DFT results

Q: What does r²SCAN give for Σ3 (111)[1-10] symmetric tilt grain-boundary diffusion of the substitutional W–vacancy pair, vacancy on Rh sites, in CsCl-type RhAl (remark: not checked against measurements)?
A: The ΔE_seg (reference: same defect in bulk RhAl, negative = segregation favored) is -0.86 eV.